Calculated properties

α-cristobalite SiO2(101) with a single-silanol density of 4.9 nm⁻², reaction O-ZrI3* + NH3 → O-ZrI2(NH2)* + HI (co-reactant's ligand exchange; following O-H* + ZrI4 → O-ZrI3* + HI; the grafted Zr is bonded to one O and one OH of the surface), simulation box cross-sectional area: 1.63 nm2
functional: transition-state theory on rev-vdW-DF2//r2SCAN+rVV10
remark: r2SCAN+rVV10 missed its lab check on barriers; the products lie above the transition state
log10 surface reaction rate constant (s⁻¹, from the adsorbed state, 400 °C): 1.9